DFT results

1. tetragonal Fe-Ni-Al compound Fe2NiAl3 (P4/mmm): PBEsol+SOC density of states within about 0.2 eV of the Fermi level 0.779 states/eV per atom, largest spin moment on one atom 0.467 μB, largest orbital moment on one atom, in size 0.031 μB
2. monoclinic hafnium titanium selenide (HfTi2Se6) (C2/m), (001) plane strained biaxially by -2.4%: DFT (r2SCAN) volume 23.8 Å³/atom